Simulation summary

According to binary-encounter-Bethe (BEB) theory on G0W0 levels//ωB97X-D3(BJ), gaseous NbHEt4 (name: tetraethylhydridoniobium) (remark: not checked against measurements) has a peak total electron-impact ionization cross section of 32.6 Å² and an electron energy at the peak of the ionization cross section of 68 eV.
At the binary-encounter-Bethe (BEB) theory on G0W0 levels//ωB97X-D3(BJ) level, gaseous NbO(OMe) (name: methoxooxoniobium) (remark: not checked against measurements) shows a peak total electron-impact ionization cross section of 12.2 Å² and an electron energy at the peak of the ionization cross section of 77 eV.
At the binary-encounter-Bethe (BEB) theory on G0W0 levels//ωB97X-D3(BJ) level, gaseous Ru(EtCp)2 (name: bis(ethylcyclopentadienyl)ruthenium) (remark: not checked against measurements) shows a peak total electron-impact ionization cross section of 44.3 Å² and an electron energy at the peak of the ionization cross section of 70 eV.
According to binary-encounter-Bethe (BEB) theory on G0W0 levels//ωB97X-D3(BJ), gaseous Si(O)Me2 (name: dimethyloxosilicon) (remark: this method missed its lab check) has a peak total electron-impact ionization cross section of 11.0 Å².
At the binary-encounter-Bethe (BEB) theory on Hartree-Fock orbitals with an ωB97M-V threshold level, gaseous As(OH) (name: hydroxoarsenic) (remark: this method missed its lab check) shows a peak total electron-impact ionization cross section of 5.56 Å².
At the binary-encounter-Bethe (BEB) theory on G0W0 levels//ωB97X-D3(BJ) level, gaseous MnI(CO)5 (name: pentacarbonyliodomanganese) (remark: not checked against measurements) shows a peak total electron-impact ionization cross section of 23.4 Å² and an electron energy at the peak of the ionization cross section of 86 eV.
At the binary-encounter-Bethe (BEB) theory on G0W0 levels//ωB97X-D3(BJ) level, gaseous RuCpEt (name: (cyclopentadienyl)(ethyl)ruthenium) (remark: not checked against measurements) shows a peak total electron-impact ionization cross section of 26.9 Å² and an electron energy at the peak of the ionization cross section of 69 eV.
At the binary-encounter-Bethe (BEB) theory on G0W0 levels//ωB97X-D3(BJ) level, gaseous RhO(OH)2 (name: dihydroxooxorhodium) (remark: not checked against measurements) shows a peak total electron-impact ionization cross section of 11.0 Å² and an electron energy at the peak of the ionization cross section of 92 eV.